tetragonal zirconia, +4.5% [001]/[100] shear strain by PBE => calculated energy gap 4.04 eV; vs measured: unstrained ZrO2 (tetragonal, P42/nmc): band gap 5.8 eV
CsCl-type LiAg (space group Pm-3m, cubic) by PET-MAD-S 1.6 (machine-learned potential) (remark: without LO-TO splitting) => maximum zone-center phonon frequency (no LO-TO splitting) 319 cm^-1